DFT results

We ran PBE on the (100) face of ordered Ga0.8Al0.2As (I-4) (13.6 Å film) and found that its CBM depth below vacuum is 3.59 eV. When the (110) face of PdNiAu2 (P4/mmm) (6.2 Å film) is calculated with PBE, the avg. NN distance rNN is 2.664 Å, the slab thickness between the outermost nuclei is 4.144 Å and the minimum nearest-neighbour distance is 2.581 Å. When the (010) face of Zn6SSe5 (Cm) (12.1 Å film) is calculated with PBE, the E_vac − E_VBM is 5.75 eV. When the (11-20) face of ordered Sn0.5Ge0.25Si0.25 (R3m) (6.4 Å film, hydrogen-capped) is calculated with PBEsol, the E_vac − E_VBM is 4.63 eV. When a neutral nickel-site vacancy in Li2FeNiO4 (I-4m2) (32-atom cell) is calculated with PBEsol, the density of electronic states g(E) within roughly 0.4 eV on either side of the Fermi level is 0.388 states/eV per atom, the electron spin polarization in an energy window around EF is -36.36 %, the total spin magnetic moment of the cell is 13.05 Bohr magnetons and the max. atomic spin moment ms is 2.780 Bohr magnetons. We ran PBE+D3(BJ) on Al2B2P3N (Imm2) and found that its crystal density is 2.452 g/cc, its avg. NN distance rNN is 1.853 Å, its unit cell dimension a is 3.218 Å, its lattice constant b is 28.26 Å, its lattice parameter c is 5.436 Å and its average nearest-neighbor distance for nitrogen atoms is 1.488 Å. We ran PBE on the (110) face of CsCl-type HfCo (8.9 Å film) and found that its density of electronic states g(E) within roughly 0.2 eV on either side of the Fermi level is 0.707 states/eV per atom and its max. atomic spin moment ms is 0.590 Bohr magnetons. When the (001) surface of tetragonal WSi2 (I4/mmm) (11.7 Å film) is calculated with PBEsol, the density of electronic states g(E) within roughly 0.2 eV on either side of the Fermi level is 0.516 states/eV per atom. When Sr3Li (Fm-3m) is calculated with PBE (remark: doubtful: it includes the strain energy of another functional's geometry), the enthalpy of formation is 0.03 eV/atom. We ran PBEsol on the (11-20) face of NiAs-type chromium(II) telluride (6.2 Å film) and found that its magnetic moment per atom is 2.00 μB per atom. We ran PBE+D3(BJ) on a 2D slab of 3R-niobium(IV) sulfide (1 layer) and found that its enthalpy of formation is -1.08 eV/atom. When the (11-20) face of KO3Br (R3m) (14.8 Å film) is calculated with r2SCAN+D3(BJ)-ATM, the CBM depth below vacuum is 2.34 eV. We ran LDA on the (100) face of marcasite-type iron diselenide (7.0 Å film) (remark: doubtful) and found that its surface formation energy is 1.95 J/m². We ran PBE on BiIn3O6 (R3) and found that its computed maximum gap around the Fermi energy is 1.740 eV and its computed HOMO-LUMO energy gap ΔEHL is 1.740 eV. When Li substituting for Ni (site 4 of 4) in MnFe2Ni9 (P4/mmm) (11.1% Li) is calculated with PBEsol, the unit cell dimension a is 3.533 Å, the lattice parameter c is 10.29 Å, the ⟨dNN⟩ (dopant site, 12-fold coordination) is 2.459 Å and the relative change in volume per atom is 0.221 %. When Mo3CoB3 (Cmcm) is calculated with PBEsol, the density of electronic states g(E) within roughly 0.4 eV on either side of the Fermi level is 0.469 states/eV per atom. We ran PBEsol on the (110) face of FeCu (P4/mmm) (7.0 Å film) and found that its density of electronic states g(E) within roughly 0.2 eV on either side of the Fermi level is 0.860 states/eV per atom, its electron spin polarization in an energy window around EF is -60.17 % and its max. atomic spin moment ms is 2.822 Bohr magnetons. We ran PBEsol on the (110) face of K4PtNiH4 (P4/mmm) (11.4 Å film) and found that its slab thickness between the outermost nuclei is 8.645 Å and its minimum nearest-neighbour distance is 1.563 Å. We ran WC on the (0001) face of rhombohedral elemental bismuth (R-3m) (7.8 Å film) (remark: doubtful: it includes the strain energy of another functional's geometry) and found that its surface formation energy is 0.31 J/m². In experiments on Bi (phase not stated), the mean surface energy is 0.55 J/m² (523 K). When the (111) face of LuIn3 (Pm-3m) (10.4 Å film) is calculated with BLYP, the computed band-gap energy is 0.00 eV. In the lab, bulk LuIn3 (AuCu3 type, Pm-3m) shows a band gap of 0 eV (a metal, no gap). When InGa2Al3P6 (Cm) is calculated with GFN1-xTB (tight binding), the VRH shear modulus G is 35.70 GPa, the Young's modulus (Voigt–Reuss–Hill average) is 91.62 GPa, the ω_max(Γ) of the simulation cell is 383.9 1/cm, the enthalpy of mixing ΔH_mix from the R3m end members GaAlP2 and InAlP2 is -38.85 meV per atom, the Poisson's ratio from the Hill-averaged bulk and shear moduli is 0.283 and the estimated Vickers hardness (empirical correlation) is 5.390 GPa. We ran HSEsol on InN (indium mononitride) and found that its computed maximum gap around the Fermi energy is 0.630 eV and its computed HOMO-LUMO energy gap ΔEHL is 0.630 eV. Experiment gives it a band gap of 0.68 eV (300 K, direct). We ran PBE on the (11-20) face of GeSi3C3Sn (R3m) (5.0 Å film) and found that its WF is 4.43 eV. We ran SevenNet-l3i5 (machine-learned potential) on the (100) face of MnP-type nickel monosilicide (5.1 Å film) and found that its surface formation energy is 2.00 J/m².